Calculated properties

At the r2SCAN+rVV10 level, the clean Ir(111) surface after uptake of 11.8 H atoms/nm² (0.76 nm² supercell) (remark: from a provisional projection) shows a mean H-Ir ICOHP (added H bonded to 1 Ir) of -3.77 eV and a mean H-Ir bond order ICOBI (added H bonded to 1 Ir) of 0.63.